tetragonal MgNi$_{5}$P (magnesium nickel phosphide) (P4/mmm) / r²SCAN / hyperbolic spectral bandwidth Δ(ħω) 0.00 eV / avg. Im ε$_{inter}$ for λ from 800 to 2500 nm 44
Nb3Mo2Au (P4/mmm) / r²SCAN / hyperbolic spectral bandwidth Δ(ħω) 0.00 eV / avg. Im ε$_{inter}$ for λ from 800 to 2500 nm 48